Calculated properties

ZnSc6Se5(010) surface in C2/m, monoclinic, slab thickness = 17.2 Å by r²SCAN => average nearest-neighbor distance 2.653 angstrom, distance between the top and bottom atomic planes of the slab 15.66 angstrom, smallest interatomic separation 2.506 angstrom
AuRh2La2(110) surface in Cmmm, orthorhombic, slab thickness = 11.4 Å by r²SCAN => average nearest-neighbor distance 2.749 angstrom, distance between the top and bottom atomic planes of the slab 10.09 angstrom, smallest interatomic separation 2.670 angstrom
Y3CBi(100) surface in P4/mbm, tetragonal, slab thickness = 6.9 Å by r²SCAN => average nearest-neighbor distance 2.515 angstrom, distance between the top and bottom atomic planes of the slab 6.291 angstrom, smallest interatomic separation 2.236 angstrom
NiRh2(010) surface in Pmmn, orthorhombic, slab thickness = 9.2 Å by r²SCAN => average nearest-neighbor distance 2.526 angstrom, distance between the top and bottom atomic planes of the slab 7.372 angstrom, smallest interatomic separation 2.468 angstrom
CuAu(101) surface in I4_1/amd, tetragonal, slab thickness = 10.3 Å by r²SCAN => average nearest-neighbor distance 2.643 angstrom, distance between the top and bottom atomic planes of the slab 9.240 angstrom, smallest interatomic separation 2.584 angstrom
Rh2AsSb(001) surface in P2_1/c, monoclinic, slab thickness = 14.4 Å by r²SCAN => average nearest-neighbor distance 2.471 angstrom, distance between the top and bottom atomic planes of the slab 14.04 angstrom, smallest interatomic separation 2.323 angstrom
SmOF (samarium oxyfluoride) in Pnma, orthorhombic, (001) face, slab thickness = 6.8 Å by PBEsol => average nearest-neighbor distance 2.248 angstrom, distance between the top and bottom atomic planes of the slab 5.846 angstrom, smallest interatomic separation 2.153 angstrom
CrMo2VN4(11-20) surface in P-6m2, hexagonal, slab thickness = 4.1 Å by r²SCAN => average nearest-neighbor distance 1.961 angstrom, distance between the top and bottom atomic planes of the slab 2.718 angstrom, smallest interatomic separation 1.872 angstrom
Ru2CaCP(100) surface in Cmcm, orthorhombic, slab thickness = 7.5 Å by r²SCAN => average nearest-neighbor distance 2.098 angstrom, distance between the top and bottom atomic planes of the slab 5.895 angstrom, smallest interatomic separation 1.814 angstrom
Zn2Cs2STe2(110) surface in C2/m, monoclinic, slab thickness = 8.2 Å by HSE06 => average nearest-neighbor distance 2.680 angstrom, distance between the top and bottom atomic planes of the slab 7.743 angstrom, smallest interatomic separation 2.239 angstrom
AlAsO4 (aluminium arsenate) in Cmmm, orthorhombic, (100) face, slab thickness = 12.0 Å by r²SCAN => average nearest-neighbor distance 1.793 angstrom, distance between the top and bottom atomic planes of the slab 11.51 angstrom, smallest interatomic separation 1.718 angstrom
Ba4PBiO in I4mm, (100) surface, 7.7 Å film by r²SCAN => average nearest-neighbor distance 2.864 angstrom, distance between the top and bottom atomic planes of the slab 5.864 angstrom, smallest interatomic separation 2.528 angstrom
Ni3Co(10-10) surface in R-3m, rhombohedral, slab thickness = 4.9 Å by r²SCAN => average nearest-neighbor distance 2.391 angstrom, distance between the top and bottom atomic planes of the slab 4.100 angstrom, smallest interatomic separation 2.362 angstrom
Zn3Au3Ca(0001) surface in P6_3/m, hexagonal, slab thickness = 8.4 Å by r²SCAN => average nearest-neighbor distance 2.611 angstrom, distance between the top and bottom atomic planes of the slab 6.908 angstrom, smallest interatomic separation 2.534 angstrom
SrTiO3 (STO) in P2_1/m, monoclinic, (100) face, slab thickness = 5.4 Å by r²SCAN => average nearest-neighbor distance 1.934 angstrom, distance between the top and bottom atomic planes of the slab 3.829 angstrom, smallest interatomic separation 1.719 angstrom
RuCaBa2O6(110) surface in Fm-3m, cubic, slab thickness = 11.7 Å by r²SCAN (remark: not the ground state) => average nearest-neighbor distance 2.110 angstrom, distance between the top and bottom atomic planes of the slab 11.10 angstrom, smallest interatomic separation 1.767 angstrom